naquite (FeSi), +3% (001) biaxial strain
functional: PET-MAD-S 1.6 (machine-learned potential)
minimum optical phonon frequency ω<sub>min</sub> at the Γ point (imaginary modes negative): 187.1 cm⁻¹